Task: estimate the HSE06 result for a neutral boron interstitial defect (Bᵢ) in D019 PtCo₃ (vs. pure elements, 24 atoms/cell) (remark: doubtful: it includes the strain energy of another functional's geometry).
Answer: formation energy 0.0 eV